DFT results

sX-LDA run on K3Sb2 (C2/c), (110) surface, 6.4 Å thick film finished: calculated band gap = 0.17 eV
DFT-HSE06 run on PdTl2Br2Cl4 (I4/mmm), (100) surface, 10.4 Å film finished: calculated band gap = 1.91 eV